First-principles data

[HSE06 on r2SCAN geometries] In-Ga-Zn oxide (amorphous, 1:4:1 metal atomic ratio), O atom (bonded to 1 In and 2 Ga; 2.89 Å from the defect) at interstitial H (charge -1; as H on metal; nearest metals Ga at 1.6 Å, Zn at 1.8 Å, Ga at 2.8 Å, Ga at 2.9 Å and Ga at 3.0 Å) (remark: such values missed their lab check; a learned potential made the glass; usually not the lowest form at this charge): ¹⁷O quadrupolar coupling constant C_Q = 6.01 MHz
[HSE06 on r2SCAN geometries] amorphous Ga-Zn mixed oxide with a molar Ga-to-Zn ratio of 2:1, O atom (bonded to 2 Ga and 1 Zn; 2.19 Å from the defect) at an O vacancy with one H 3.0 Å away (charge -1; as H on metal; the missing O was bonded to 2 Ga and 2 Zn; the metals nearest to the vacant site are Ga at 1.1 Å, Ga at 1.7 Å, Zn at 2.5 Å, Ga at 3.2 Å and Zn at 3.4 Å) (remark: such values missed their lab check; a learned potential made the glass; metals trap two of the electrons; includes a lasting rearrangement of the glass): ¹⁷O quadrupolar coupling constant C_Q = 5.14 MHz
[DFT (r2SCAN)] amorphous In-Zn oxide (In:Zn = 2:1), O atom (bonded to 3 In; 3.10 Å from the defect) at an O vacancy (charge 0; the missing O was bonded to 3 In and 1 Zn; nearest metals In at 1.6 Å, In at 2.1 Å, In at 2.4 Å, Zn at 2.7 Å and In at 3.7 Å) (remark: such values missed their lab check; a learned potential made the glass; it may ionize in a larger cell): ¹⁷O quadrupolar coupling constant C_Q = 3.82 MHz, quadrupolar asymmetry parameter ηQ = 0.34
[LAK on r2SCAN geometries] In-Ga-Zn oxide (amorphous, 10:1:1 metal atomic ratio), O atom (bonded to 2 In and 1 Ga; 3.45 Å from the defect) at an O vacancy (charge 0; the missing O was bonded to 4 In; nearest metals In at 1.5 Å, In at 1.9 Å, In at 2.4 Å, In at 2.6 Å and In at 3.7 Å) (remark: such values missed their lab check; a learned potential made the glass; includes a lasting rearrangement of the glass; the sign means little, as η is near 1): ¹⁷O quadrupolar coupling constant C_Q = 3.60 MHz